Calculated properties

N on Si's site near the interface of pseudomorphic Si0.75Ge0.25 on Si(001) (7.2 Å into the Si from interface 1, at a site bonded to 4 Si) was studied in TASK (remark: one site in one model; one charge is only metastable; the same calculation in HSE06 missed its lab check), where its Fermi level position above the Si0.75Ge0.25 VBM where the stable charge state changes between +1 and 0 equals -0.09 eV.

an O vacancy near the interface of amorphous HfO2 on amorphous SiO2 (model 2) (2.6 Å into the amorphous HfO2 from interface 1, total charge 0, reaction: the O vacancy + H2 → 2 H on its cations) was studied in DFT (r2SCAN) (remark: one path at one site in one model; the products have a lower arrangement; not checked against measurements), where its energy of the transition state relative to the final state equals 2.45 eV and its reaction energy, ΔE equals -1.83 eV.

The band of the symmetric Ge-H stretch of GeH3 bonded to Si (mixed with the symmetric Ge-H stretch of GeH3 bonded to Ge; one mode per cell) at the reacting site after the step Ge2H6(g) → GeH3* + GeH3* (at two bonded surface atoms (bare Si and bare Ge)) on Si(110) with adsorbed H covering the rest of the surface (1.3 nm² cell) was studied in rev-vdW-DF2 (remark: the product may have lower forms), where its harmonic vibrational wavenumber ν̃ equals 2029 cm^-1.

oxygen interstitial (O_i) in amorphous In-Ga oxide with In:Ga = 3:1 was studied in DFT (r2SCAN) (remark: a learned potential made the glass; not checked against measurements; it may sooner change its charge at some sites; a lower hop is often missed), where its standard deviation over sites of the lowest single-hop barrier (charge -2, the spare oxide ion moves on) equals 0.34 eV.

a bilayer of H-MoSeTe (Te-Mo-Se from the bottom) on H-MoSeTe (Se-Mo-Te from the bottom) with its upper layer shifted 5/12 of the cell's long diagonal from AbA AcA stacking (sites lettered from the bottom, anions in capitals, AbA BaB is at 1/3) was studied in r2SCAN+rVV10 (remark: not checked against measurements), where its total energy relative to the AbA BaB configuration equals 14.61 meV per unit cell and its spacing of the atomic planes bounding the van der Waals gap equals 3.684 angstrom.

Y- and Ta-codoped o-HfO2 (Pca2₁), Y at 6.25% and Ta at 6.25% of the cation sublattice ((001) film at -2% biaxial strain, one quasi-random Hf28Y2Ta2O64 cell, uniform polarization reversal through the tetragonal structure) was studied in DFT (r2SCAN) (remark: the same calculation in r2SCAN+rVV10 missed its lab check; real films switch at far lower fields), where its Ec,int from the path's maximum slope, forward direction equals 21.4 MV/cm and its Ec (intrinsic, max. path slope, backward) equals 24.1 MV/cm.

The recoil ejection of Cu from the surface of bare Cu2O(111) (kick along the outward normal to the Cu atom, which has 1 Cu-O bond to the surface and lies 1.23 Å below the highest atom, 1.24 nm² cell at 0 K, one trajectory after a recoil of 4.418 eV) was studied in r2SCAN molecular dynamics (remark: may be off, as the trajectory didn't conserve energy well), where its magnetisation integrated within the Cu's atomic spheres at t = 15.23 fs equals 0.00 Bohr magnetons, its magnetisation integrated within the Cu's atomic spheres at t = 31.24 fs equals 0.00 Bohr magnetons, its magnetisation integrated within the Cu's atomic spheres at t = 45.57 fs equals 0.00 Bohr magnetons, its magnetisation integrated within the Cu's atomic spheres at t = 63.57 fs equals 0.00 Bohr magnetons, its magnetisation integrated within the Cu's atomic spheres at t = 84.57 fs equals 0.00 Bohr magnetons and its magnetisation integrated within the Cu's atomic spheres at t = 108.57 fs equals 0.00 Bohr magnetons.

SiCl2I2(a) → SiCl2I(a) + I(a) on Ti5Si3(0001)-Si/Ti was studied in rev-vdW-DF2 (remark: the program warned about an electronic state; it probably has a faster way to split; a reactant or product has no intact minimum), where its TS Si···I distance (bond cleavage) equals 3.40 angstrom, its magnitude of the imaginary vibrational wavenumber at the saddle point, slab kept rigid equals 66 cm^-1 and its Q_ads^TS (Bader, net) equals -1.18 e.

an As dangling bond (backed by three Ga) with O in place of the As near the interface of HfO2 on GaAs(110) (1.1 Å into the GaAs from interface 2, the lower (110) face of GaAs against HfO2) was studied in HISS (remark: one site in one model; a metastable level in HSE06; the defect moves or rebonds away from this site; includes a wider rearrangement of the stack; the carrier is trapped on other atoms nearby; the same calculation in HSE06 missed its lab check), where its Fermi level position above the GaAs VBM where the stable charge state changes between -1 and -2 equals 0.59 eV.

Within hybrid DFT (HSE06), ZrO2:Ca,Ta (6.25 and 12.5 cat%, respectively) in the monoclinic P21/c phase (stress-free, one quasi-random Zr26Ta4Ca2O64 cell) (remark: not checked against measurements) is found to have a pseudocubic short-axis length of 5.148 angstrom, a median of the three pseudocubic lattice parameters of 5.195 angstrom and a max(apc, bpc, cpc) of 5.315 angstrom.

Within r2SCAN-D4//ωB97X-D3(BJ), the gas-phase dissociative electron attachment e⁻ + Pd(OH)(hfac) → Pd(OH)⁻ + hfac (hfac: hexafluoroacetylacetonato) (remark: not checked against measurements) is found to have a thermodynamic energy threshold E_thr at 0 K of 1.96 eV.

the reaction Mo(C6H6)(CO)3* + O* → Mo(cyclo[CCHCHCHCHCH])(CO)3* + OH* on Mo(110) was studied in harmonic transition-state theory on r2SCAN+rVV10//rev-vdW-DF2 (remark: the same calculation in rev-vdW-DF2 missed its lab check on barriers; an adsorbate's ring lies on the surface, and has nearly left its metal), where its log10 of the site-normalized backward rate constant in s⁻¹ at unit coverages, 300 °C equals -0.5.

ZnEt2 adsorbed on bare zinc-blende ZnS(110) (coverage 0.82 per nm², intact) was studied in RPBE-D3//r2SCAN+rVV10 (remark: the same calculation in r2SCAN+rVV10 missed its lab check), where its adsorption energy, defined as E(adsorbate/surface) − E(surface) − E(free adsorbate) equals -0.81 eV.

Within one-shot HSE06 on r2SCAN+rVV10 orbitals and geometries, a free-standing (010) film of 6 cation layers cut from polar orthorhombic (Pca21) Hf0.5Zr0.5O2 (polar axis c, Hf and Zr in alternate planes, 2×1 cell, bare, doped with 1 Si for Hf per 53 Å² cell, dopants in the second cation layer) (remark: not checked against measurements; the k-mesh can miss a band edge) is found to have an ionization potential (IP) at the face nearest the dopants of 9.00 eV, a far-side ionization potential (IP) of 8.87 eV, a χ (dopant-side surface) of 3.93 eV, an electron affinity (EA) at the face farther from the dopants of 3.80 eV and a calculated band gap (counting any surface states) of 5.07 eV.

Within r2SCAN+rVV10, a W atom (bonded to 5 Cl, and to 2 Si and 2 Ni of the surface) of intact adsorbed WCl5 on clean NiSi(010) surface (indexed in Pnma with b as the shortest axis) (coverage 0.89 per nm²) (remark: the thin slab distorts; the surface is metastable, as it has a lower form; at best metastable, as a reacted form is lower) is found to have a height along the surface normal, measured from the adsorbate-free slab's topmost heavy atom of 1.9 angstrom.

the reaction CH3OH* → CH3O* + H* on Al/Ru-terminated RuAl(110) was studied in optB88-vdW//rev-vdW-DF2 (remark: not checked against measurements), where its ΔrE for separately adsorbed species equals -0.99 eV.

Within r2SCAN molecular dynamics, a knocked-on antimony atom in Sb2Te3 (tetradymite structure, bonded to 6 Te, 140-atom cell at 0 K, at r2SCAN+rVV10's lattice, kicked about 3° off [10-10], 42° from pointing at a bonded neighbour, on a line that passes 2.1 Å from the Te atom 2.4 Å ahead, one trajectory after a recoil of 9.95 eV) is found to have a number of surviving interstitials, off-site atoms and antisites of 1, a number of atoms relocated to another lattice site of their own species of 0.00 and a final displacement of the primary knock-on atom of 2.6 angstrom.

ZrN (space group Fm-3m) (under a constant hydrostatic tension of 2 GPa, in tension along [111], other stresses relaxed, stress and strain counted from the hydrostatic state) was studied in DFT (r2SCAN), where its true stress at 1% elongation equals 3.24 GPa, its true stress at 2.5% elongation equals 8.11 GPa, its true stress at 5% elongation equals 16.1 GPa, its true stress at 7.5% elongation equals 24.0 GPa, its true stress at 10% elongation equals 31.8 GPa and its true stress at 12.5% elongation equals 39.4 GPa.

Within r2SCAN on HSE06 geometries, Li on C's site in C (space group Fd-3m) (charge -2, spin 1/2, about C3v symmetry) is found to have a net spin magnetization summed over all C sites of 0.92 electrons and a net spin magnetization summed over all Li sites of 0.08 electrons.

Within ωB97M-V/SMD//B3LYP-D4, the fourth transition state in the aqueous cleavage of the Si-N bond of Si(NH2)3-N(SiH3)2 (a cluster model of silicon nitride) by water (helped by acetic acid) (3 further explicit waters, etchant at 1 mol/L, associative path; at this point: Si-N breaks) is found to have a Wiberg bond order (WBO) of the silicon–nitrogen bond to the leaving group of 0.20, a q_IAO(central Si) of 1.75 e and an IAO charge on the leaving N of -1.15 e.

Within optB86b-vdW, a MoSSe/MoSSe bilayer whose lower layer has its Se side up and upper layer its Se side down (S-Mo-Se then Se-Mo-S from the bottom), sliding from AbA BcB to AbA CaC (under a vertical pressure of 1 GPa, sites lettered from the bottom, anions in capitals) (remark: the same calculation in r2SCAN+rVV10 missed its lab check; sensitive to the choice of valence shells) is found to have a shear soliton width (Frenkel-Kontorova model) of 3.39 nm.

a free-standing (010) film of 2 cation layers cut from polar orthorhombic (Pca21) HfO2 (polar axis c, with 2 × (O replaced by 2 F) on each face per 26 Å² cell) was studied in r2SCAN+rVV10 (remark: not checked against measurements; it may have no barrier to the lower form; only metastable), where its mean bond distance for surface fluorine with 1 nearest-neighbour cation equals 1.88 angstrom, its ⟨q_Bader⟩ for surface F coordinated by 1 cation equals -0.64 e, its ⟨M–O⟩ bond length of 4-coordinated surface O atoms equals 2.17 angstrom and its average Bader charge on surface O atoms bonded to 4 cations equals -1.34 e.

Within PBEsol on rescaled r2SCAN geometries (VASP), Sc on Ag's site at the coherent twin boundary on (111) in Ag (space group Fm-3m) (relative to its site in the bulk) (remark: not checked against measurements) is found to have a site energy at 0.0 Å from the fault center (hexagonal stacking) of 0.008 eV and an E_site at d = 2.4 Å from the fault center (cubic layer) of -0.004 eV.

Pt at an interstitial site in alpha-Al2O3 (charge +1, spin 1/2, about C1 symmetry, nucleus: O with 3 Al at 1.84 to 2.06 Å and 1 Pt at 2.05 Å, 2.05 Å from the atom with the most spin) was studied in PBEsol on HSE06 geometries, where its Fermi contact hyperfine coupling a_iso of ¹⁷O equals -36.2 MHz, its electron–nuclear dipolar coupling constant T for ¹⁷O (A∥ = A_iso + 2T) equals -16.8 MHz, its ¹⁷O quadrupole coupling constant equals -3.51 MHz and its ∫(ρ↑ − ρ↓) dV over the atom's Voronoi cell equals 0.100 electrons.

Within HSE06 on r2SCAN geometries, an O atom (bonded to 2 In and 1 Ga; to 3 In and 1 Ga without the defect; 2.58 Å from the defect) at an O vacancy (charge +2; the missing O was bonded to 4 In; nearest metals In at 2.3 Å, In at 2.5 Å, In at 2.6 Å, In at 2.9 Å and In at 3.2 Å) in amorphous indium gallium zinc oxide with an atomic ratio of In:Ga:Zn = 3:2:1 (remark: such values missed their lab check; a learned potential made the glass) is found to have a ¹⁷O C_Q of 4.11 MHz.

A surface Si atom (bonded to 4 Co and 2 Si, and to Nb of the adsorbate; 1.6 Å below the adsorbate-free surface's top heavy atom) beside reacted NbCl5 (split into Cl3Nb (on Co and Si) and 2 × Cl (on Si)) on CoSi2(111) (bare, Si-Co-Si termination) (coverage 0.91 per nm²) was studied in r2SCAN+rVV10 (remark: other products may be lower), where its shortest Si–Co bond length equals 2.20 angstrom, its length of the longest silicon–cobalt bond equals 2.29 angstrom, its Si-Si bond length (min) equals 2.53 angstrom, its largest bonded Si–Si distance equals 2.58 angstrom and its length of the Si-Nb bond to the adsorbed species equals 2.77 angstrom.

bond scission in CH3OH* yielding CH3O* + H* on Si-terminated HfSi(210) (axes chosen so that b < c < a) was studied in r2SCAN+rVV10//rev-vdW-DF2 (remark: not checked against measurements), where its ΔrE for separately adsorbed species equals -0.55 eV.

Within PBEsol ΔSCF on HSE06 geometries, an added F atom (bonded to 1 Si at 1.57 Å; 3.0 Å into the amorphous Si2N2O from the interface) at a Si dangling bond (backed by two N and one O) with added F (charge 0; 3.2 Å into the amorphous Si2N2O from the interface) in a stack of Si2N2O/Si(001) (remark: atoms' shifts narrowly missed their lab check; one small model of the interface) is found to have a Si-VBM-referenced F 1s binding energy Eb with single-line calibration to experiment of 686.31 eV.

the gas-phase dissociation Co(CO)(NO)(PMe3) → Co(CO)(NO) + PMe3 was studied in B2GP-PLYP-D3(BJ)//ωB97X-D3(BJ) (remark: not checked against measurements), where its ΔE_diss(0 K) equals 1.78 eV.

wurtzite AlN with Zn on 16.7% of the cation sites and Si on 16.7% of the cation sites ((0001) film at -2% biaxial strain, one quasi-random Al32Zn8Si8N48 cell, lowest unconstrained path found for polarization reversal in 48 formula units) was studied in HSE06 on r2SCAN+rVV10 geometries, where its calculated band gap (at the transition state) equals 3.82 eV.

an NbOI2-type monolayer of ZrOI2 (relaxed from a polar start) was studied in DFT (LDA) (remark: not checked against measurements; it has no polar well), where its VBM relative to the vacuum level above equals -5.797 eV and its energy of the conduction band bottom with the top-side vacuum level set to zero equals -4.980 eV.

Within a mean-field microkinetic model on optB88-vdW//rev-vdW-DF2 (worse than guessing on published processes), thermal ALD of ScSi on Sc/Si-terminated ScSi(010) (axes c < a < b) from Sc(acac)3, then SiH3CH3 (doses: 10 Pa for 2 s then 100 Pa for 10 s, with 5 s purges, acac: acetylacetonate) (remark: this model missed its lab check; the model has no silicide that is richer in Si; the precursor already loosens a ligand as it lands; the model has no sink for the precursor's carbon, so any that stays limits growth; no growth of ScSi, with solid C favoured; that may be false, as this functional puts deposition too far uphill) is found to have a net areal density of Sc atoms added per cycle at 100 °C of 0.00 atoms/nm² and a net areal density of Sc atoms added per cycle at 300 °C of 0.00 atoms/nm².